First-principles data

We ran PBE0-D3(BJ)//ωB97X-D3(BJ) on the gas-phase dissociative electron attachment e⁻ + PH2(SMe) → PH(SMe)⁻ + H (remark: not checked against measurements) and found that its thermochemical threshold energy at 0 K is 1.79 eV.